| crystal | symmetry | case | method | remark | result |
|---|---|---|---|---|---|
| Ca2Ge | I4/mmm | neutral Ge interstitial, under +1.5% of biaxial strain in the (001) plane, 24-atom cell | r²SCAN | doubtful: the moment doesn't fit the electron count, so bands are partly filled on this k-mesh | total magnetization of the cell 1.135 Bohr magnetons; largest local magnetic moment (spin contribution) 0.201 Bohr magnetons |
| CuPt-ordered InGaSb2 (11-20) surface | - | 6.8 Å thin film | r²SCAN | - | valence band maximum below the vacuum level 4.82 eV |
| BeBr2 | P3121 | neutral Br interstitial, 27-atom cell, Be-rich | r²SCAN | doubtful: it includes the strain energy of another functional's geometry | defect formation enthalpy ΔHf 3.01 eV |
| Ge2Sn3SiN8 | Pm | Al substituting for Sn (site 2 of 3), 1 in 6 | HSEsol | - | calculated largest spacing between adjacent energy levels near the Fermi level 1.744 eV; calculated HOMO-LUMO gap 0.000 eV; largest local magnetic moment (spin contribution) 0.205 Bohr magnetons |
| CrO3 | Ama2, orthorhombic | P replacing O (site 3 of 3), -1.2% equibiaxial strain parallel to (001), P doping level 16.7% | rVV10 | doubtful | largest local magnetic moment (spin contribution) 1.913 Bohr magnetons |
| LiAsSe2 | Cc, monoclinic | - | GGA-PBE | doubtful | average electronic part of the relative permittivity 13.63; directionally averaged long-wavelength refractive index 3.692 |
| Si7Ge6Sn | Cm | neutral H interstitial, 42-atom cell, from the pure elements | GGA-PBEsol | - | defect formation enthalpy ΔHf 1.18 eV |
| SnGe3 (10-10) surface | P-3m1, trigonal | 10.8 Å thick hydrogen-passivated film | r²SCAN | - | valence band maximum below the vacuum level 4.39 eV |